{"compound": "TiSnSe", "space_group": "P3m1", "system": "Cl substituting for Se, 1 in 9", "method": "DFT (PBE)", "density of states within about 0.4 eV of the Fermi level [states/eV per atom]": 0.636}
{"compound": "lanthanum magnesium silicide LaMgSi", "space_group": "I41md", "system": "(110) face, d_slab = 4.6 Å", "method": "DFT-LDA", "density of states within about 0.2 eV of the Fermi level [states/eV per atom]": 0.759}
{"compound": "L12 VPt3", "method": "AM05", "density of states within about 0.4 eV of the Fermi level [states/eV per atom]": 1.036, "spin polarisation near the Fermi level [%]": 64.90, "largest spin moment on one atom [μB]": 1.340, "observed": "VPt3 (phase not stated): ordered moment 1 μB (for V, 1.7 K, atomically ordered)"}
{"compound": "LiFeAs", "space_group": "P4/nmm", "system": "(100) surface, 5.6 Å film", "method": "DFT (PBEsol)", "remark": "doubtful", "density of states within about 0.2 eV of the Fermi level [states/eV per atom]": 1.089}